DFT results

With GGA-PBEsol, we obtain for GaAlSb2 in P3m1 a Hill shear modulus of 29.13 GPa, a polycrystalline Young's modulus (Hill) of 73.79 GPa, an elastic modulus C11 of 95.92 GPa, an elastic modulus C12 of 35.03 GPa, an elastic modulus C13 of 24.95 GPa and an elastic modulus C33 of 112.0 GPa.

Calculations on SnSiO4 in R-3m with rigid-ion Morse (force field) yield a Hill shear modulus of 26.58 GPa, a polycrystalline Young's modulus (Hill) of 72.72 GPa, an elastic modulus C11 of 125.4 GPa, an elastic modulus C12 of 59.47 GPa, an elastic modulus C13 of 70.15 GPa and an elastic modulus C33 of 202.3 GPa.